Computed values

Task: estimate the r2SCAN+rVV10 shifted to the HSE06 gap result for C14H14ClN [P-1].
Answer: onset of direct absorption at 1 per μm 3.93 eV, computed onset above band gap 0.12 eV, onset of direct absorption at 10 per μm 3.95 eV, direct absorption at 589 nm 0.00 per μm and efficiency of an ideal solar cell 0.5 μm thick by direct absorption 0.1 %

Task: estimate the r2SCAN+rVV10 shifted to the HSE06 gap result for C10H12N8S2Zn [C2/c, No. 15].
Answer: onset of direct absorption at 1 per μm 5.18 eV, computed onset above band gap 0.03 eV, onset of direct absorption at 10 per μm 5.98 eV, direct absorption at 589 nm 0.00 per μm and efficiency of an ideal solar cell 0.5 μm thick by direct absorption 0.0 %

Task: estimate the r2SCAN shifted to the HSE06 gap result for ZnB2S4O16 [P2_1/c, No. 14].
Answer: onset of direct absorption at 1 per μm 7.96 eV, computed onset above band gap 0.44 eV, onset of direct absorption at 10 per μm 9.45 eV, direct absorption at 589 nm 0.00 per μm and efficiency of an ideal solar cell 0.5 μm thick by direct absorption 0.0 %

Task: estimate the r2SCAN+rVV10 shifted to the HSE06 gap result for C6H4Cl2O2 [P2_1/c, No. 14].
Answer: onset of direct absorption at 1 per μm 4.84 eV, computed onset above band gap 0.05 eV, onset of direct absorption at 10 per μm 5.01 eV, direct absorption at 589 nm 0.00 per μm and efficiency of an ideal solar cell 0.5 μm thick by direct absorption 0.0 %

Q: What does r2SCAN shifted to the HSE06 gap give for monazite-type praseodymium orthovanadate (remark: 4f levels left out)?
A: The onset of direct absorption at 1 per μm is 5.18 eV, the computed onset above band gap is 0.09 eV, the onset of direct absorption at 10 per μm is 5.43 eV, the direct absorption at 589 nm is 0.00 per μm and the efficiency of an ideal solar cell 0.5 μm thick by direct absorption is 0.0 %.

Q: What does r2SCAN+rVV10 shifted to the HSE06 gap give for C20H28Na2O26Zn [C2/m, No. 12]?
A: The onset of direct absorption at 1 per μm is 3.88 eV, the computed onset above band gap is 0.32 eV, the onset of direct absorption at 10 per μm is 4.04 eV, the direct absorption at 589 nm is 0.00 per μm and the efficiency of an ideal solar cell 0.5 μm thick by direct absorption is 0.2 %.

Task: estimate the r2SCAN+rVV10 shifted to the HSE06 gap result for C3H8N2S2 [P21/c].
Answer: onset of direct absorption at 1 per μm 4.17 eV, computed onset above band gap 0.34 eV, onset of direct absorption at 10 per μm 4.38 eV, direct absorption at 589 nm 0.00 per μm and efficiency of an ideal solar cell 0.5 μm thick by direct absorption 0.0 %

Task: estimate the r2SCAN+rVV10 shifted to the HSE06 gap result for C14H14BrNO3 [P-1].
Answer: onset of direct absorption at 1 per μm 3.43 eV, computed onset above band gap 0.05 eV, onset of direct absorption at 10 per μm 3.48 eV, direct absorption at 589 nm 0.00 per μm and efficiency of an ideal solar cell 0.5 μm thick by direct absorption 1.5 %